Simulation summary

Ag2Ga2TeS3 (C2) (temperature: 600, bands: hse06, carriers: holes, doping: 19) was studied in strained cells' levels (r2SCAN, without spin-orbit coupling), where its holes' deformation potential equals 2.3 eV.

Within DFT-r2SCAN, a (010)-oriented surface of PtMgSm$_{2}$O$_{6}$ (P2$_{1}$/c) is found to have a surface energy of 1.81 J/m².

Within DFT-r2SCAN, Bi$_{7}$La$_{3}$ (Cmmm) is found to have a volume of 32.0 Å³ per atom.

Within DFT-HSE06, Ag$_{6}$TlF$_{12}$ (R$\bar{3}$) is found to have a calculated least direct gap of 0.34 eV.

Within DFT-r2SCAN, chalcopyrite CuTlS$_{2}$ is found to have a net magnetic moment of 0.00 μB per atom.

AlGaAg$_{2}$Te$_{4}$ (I$\bar{4}$) was studied in strained cells' stresses (r2SCAN+rVV10), where its longitudinal modulus, as AMSET was given it equals 73 GPa.

ditantalum boride (Ta$_{2}$B) (I4/mcm) was studied in DFT-r2SCAN, where its width of the hyperbolic range of photon energy equals 0.00 eV, its chroma C* equals 2, its lightness L* equals 76, its redness a* equals 1, its yellowness b* equals -1 and its least plasma energy over polarisations equals 3.72 eV.

Within DFT-r2SCAN, Heusler SnCuRh$_{2}$ (Fm$\bar{3}$m) is found to have a density of 11.06 g/cm³, an energy above competing phases of -88 meV/atom, a cohesive energy of 4.88 eV/atom and a states at Fermi level of 0.39 per eV per atom.